Simulation summary

HfO₁₆Si₄Sn₂Zr in P-4m2, no. 115; r2SCAN (remark: doubtful: it includes the strain energy of another functional's geometry); energy of mixing from HfSnSi2O8 and ZrSnSi2O8 in the I-4m2 structure: 0.268 meV/atom